{"compound": "Cl18Hg3Pb2Si", "system": "2D sheet", "method": "HSE06@PBE", "calculated band gap E_g [eV]": 2.51}
{"compound": "NiPd3Si8", "space_group": "Cmmm, No. 65", "system": "constrained to the Co3NiSi8 lattice", "method": "LDA", "electronic DOS in a window of about ±0.4 eV centered on the Fermi energy [states/eV per atom]": 0.279}
{"compound": "KLaRu2O6", "space_group": "Amm2", "system": "+1.2% biaxial strain in the (001) plane", "method": "HSE06", "calculated band gap E_g [eV]": 0.00}
{"compound": "WMoTe4", "space_group": "P-6m2", "method": "LDA (VWN)", "calculated E_g^dir [eV]": 0.899}
{"compound": "Mo2W", "space_group": "Fmmm, No. 69", "method": "vdW-DF-cx", "electronic DOS in a window of about ±0.2 eV centered on the Fermi energy [states/eV per atom]": 0.579, "Fermi-surface average of v_F [10⁵ m/s]": 7.309}
{"compound": "ordered Ga0.8Al0.2Sb", "space_group": "I-4m2, No. 119", "method": "PET-MAD-S 1.6 (machine-learned potential)", "Hill shear modulus [GPa]": 27.53, "Hill-averaged Young's modulus [GPa]": 69.56, "elastic constant C11 [GPa]": 90.97, "elastic constant C12 [GPa]": 18.89, "elastic constant C13 [GPa]": 36.85, "elastic constant C33 [GPa]": 74.17}
{"compound": "cubic barium titanium oxide", "space_group": "Pm-3m, No. 221", "method": "vdW-DF-cx", "calculated E_g^dir [eV]": 1.909, "expt.": "band gap 3.41 eV (thermal gap from high-temperature equilibrium conductivity (above 600 C), conductivity minimum vs PO2)"}
{"compound": "cubic zinc hexafluorozirconate", "method": "PBE", "cell volume per atom [A^3/atom]": 16.9}
{"compound": "MnSiN2", "space_group": "Pna21", "system": "+2.4% biaxial strain in the (001) plane", "method": "r2SCAN", "maximum local spin moment [μ_B]": 3.823}
{"compound": "PbS3SeSn3", "space_group": "Immm, No. 71", "method": "r2SCAN+rVV10+SOC", "remark": "doubtful: it includes the strain energy of another functional's geometry", "ΔE_f [eV atom⁻¹]": -0.49}
{"compound": "SeTeW", "system": "2D sheet, +2.4% in-plane biaxial strain", "method": "Stillinger-Weber (force field)", "strain energy [meV per atom]": 14.63, "average in-plane stress σ_2D (+ tensile, − compressive) [N/m]": 2.760}
{"compound": "anatase-type zirconium oxide", "system": "under uniaxial strain of -1.5% in the [001] direction", "method": "PBEsol", "strain energy [meV per atom]": 1.385, "uniaxial stress (tension positive) [GPa]": -1.921}